DFT results

r2SCAN+rVV10 predicts that Lu-substituted m-phase ZrO2 (P21/c) with a Lu cation fraction of 6.25% and a compensating O-vacancy fraction of 1.56% (clamped to the polar phase's (111) plane at +2% biaxial strain, in its own lowest orientation, one quasi-random Zr30Lu2O63 cell) has an effective coordination number of Lu of 6.3, a mean bond length of Lu of 2.206 Å, an effective coordination number of Zr of 6.6, a mean bond length of Zr of 2.138 Å, an effective coordination number of O of 3.4 and a mean bond length of O of 2.138 Å.
r2SCAN+rVV10 predicts that monoclinic (P21/c) Hf0.5Zr0.5O2 with Lu on 3.12% of the cation sites and Ta on 3.12% of the cation sites (stress-free, one quasi-random Hf15Zr15LuTaO64 cell) has an effective coordination number of Lu of 6.8, a mean bond length of Lu of 2.219 Å, an effective coordination number of Hf of 6.7, a mean bond length of Hf of 2.128 Å, an effective coordination number of Zr of 6.7 and a mean bond length of Zr of 2.140 Å.